the gas-phase dissociative electron attachment e⁻ + CuCp(CO) → Cu(CO)⁻ (as loosely held pieces) + Cp
functional: r²SCAN-D4//ωB97X-D3(BJ)
remark: not checked against measurements; a ground state's spin is unsure
thermodynamic threshold energy at 0 K: 3.45 eV

acid hydrolysis of the Sc–O bond in the Sc2O3 cluster model Sc(OH)2(H2O)-OSc(OH)2(H2O) by aqueous H3O⁺, reactants plus 3 explicit H2O, etchant conc. 1 M, hydrolysis route
functional: LC-ωPBE-D3(BJ)/SMD//B3LYP-D4
remark: this method missed its lab check; the change with temperature is unreliable; the metal has fewer neighbors than in many solids, so may react far more easily than its film; the metal may hold too few waters; ωB97M-V's barriers on metals are below measured ones; forms with a further bridge, which can be much lower, were left out
log10(k_Eyring/s⁻¹) per bond at 80 °C with 1 mol/L etchant: 3.4
log10(k_Eyring/s⁻¹) per bond at 160 °C with 1 mol/L etchant: 4.6

layered hexagonal Al0.75Sc0.25N doped with 2.08 cat% Lu, held flat, zero external stress, random alloy modelled by one Al35Sc12LuN48 SQS
functional: r²SCAN+rVV10
V/N_cation: 21.43 Å3
c/a axial ratio: 1.251

gas-phase dissociative ionization e⁻ + SiCl3(OSiMe3) → SiCl3⁺ + OSiMe3 + 2 e⁻
functional: PBE0-D3(BJ)//ωB97X-D3(BJ)
remark: not checked against measurements
thermodynamic threshold energy at 0 K: 13.57 eV

layered hexagonal GaN doped with 50 cat% Lu, held flat, zero external stress, random alloy modelled by one Ga24Lu24N48 SQS
functional: r²SCAN+rVV10
remark: not checked against measurements
energy difference from the wurtzite phase, E − E_wurtzite: 128.8 meV per formula unit

step TiF* + H* → Ti* + HF* on the N/Ti-terminated TiN(100) surface
functional: rev-vdW-DF2
remark: a structure isn't fully relaxed; freeing the products takes more than this barrier; a reactant or product has no intact minimum
length of the breaking Ti-F bond in the transition state: 3.28 Å
F-H bond length in the transition state (forming bond): 1.00 Å
magnitude of the TS imaginary frequency with the slab atoms held fixed: 33 cm-1
Q_ads^TS (Bader, net): 0.41 e
ZPE(TS) − ZPE(reactant state): 0.07 eV

FE Hf0.5Zr0.5O2(111) (Pca2_1) between (111)-oriented gold plates with no voltage across them, 6 cation planes thick, ordered alloy, fcc Au strained to fit the film, abrupt single-domain model, polarization counted from cubic fluorite, at the interface that the polarization points away from
functional: r²SCAN+rVV10
remark: not checked against measurements; the electrode is strained by up to 7.2%; an electrode reconstructed
distance between the film's outermost cation plane and the first electrode plane: 3.46 Å
first-layer buckling of the electrode: 1.64 Å
Q_Bader/A of the electrode's nearer half: 0.65 e/nm²
average Bader charge of the film's outermost O atoms: -1.26 e
maximum vertical offset Δz of the film's O from its outermost cations (positive toward the electrode): 1.15 Å

electron-impact ion-pair formation from gas-phase RuH4 giving rearranged RuH3⁺ and H⁻
functional: CCSD(T)//ωB97X-D3(BJ)
remark: not checked against measurements
thermodynamic threshold energy at 0 K: 10.06 eV

gaseous FeF(CO), name: carbonylfluoroiron
functional: binary-encounter-Bethe (BEB) theory on Hartree-Fock orbitals with an ωB97M-V threshold
remark: not checked against measurements; its ionization threshold is unsure; Hartree-Fock's electronic state may differ from DFT's
total ionization cross section at an incident electron energy of 70 eV: 6.10 Å²
total ionization cross section at an incident electron energy of 100 eV: 6.44 Å²
total ionization cross section at an incident electron energy of 200 eV: 5.87 Å²
total ionization cross section at an incident electron energy of 500 eV: 3.92 Å²
total ionization cross section at an incident electron energy of 1000 eV: 2.52 Å²

amorphous In-Ga-Zn oxide (In:Ga:Zn = 1:1:4), Zn atom (bonded to 4 O; 3.56 Å from the defect) at an O vacancy holding one H (charge -1; as H on metal; the missing O was bonded to 1 In, 1 Ga and 1 Zn; nearest metals Ga at 2.0 Å, In at 2.1 Å, Zn at 2.4 Å, In at 3.2 Å and Zn at 3.5 Å)
functional: HSE06 on r²SCAN geometries
remark: such values missed their lab check; a learned potential made the glass; it may ionize in a larger cell; metals trap two of the electrons, and in HSE06 such forms are almost never as stable as charge +1
C_Q (e²qQ/h) of ⁶⁷Zn: 29.1 MHz

dimerized (100) surface of Si0.5Ge0.5 with (2×1) periodicity and one hydrogen atom adsorbed on each dimer atom, O atom (in C5H3F6O2; bonded to H and C; donating an H bond to O) of reacted hexafluoroacetylacetone (enol) (turned into C5H3F6O2 (with H from the slab, on Si)), 0.82 nm⁻² coverage
functional: r²SCAN on r²SCAN+rVV10 geometries
remark: one random arrangement of the alloy; other products may be lower
ground-state q_Bader(O): -1.20 e
q_Bader(O) with the core hole (hole charge included): -0.71 e
adsorbate Bader electron gain in the core-hole state (overstates charge transfer): 0.10

TaF5(g) + 5 Al(CH3)3(g) → Ta(s) + 5 Al(CH3)2F(g) + 5 CH3(g)
functional: RPBE//rev-vdW-DF2
remark: this method missed its lab check, putting depositions too far uphill
reaction energy without zero-point or thermal corrections: 6.78 eV
Gibbs free energy change at 200 °C for gaseous reactants and products each at 1 bar: 3.60 eV
Gibbs free energy change at 300 °C for gaseous reactants and products each at 1 bar: 3.02 eV
Gibbs free energy change at 400 °C for gaseous reactants and products each at 1 bar: 2.45 eV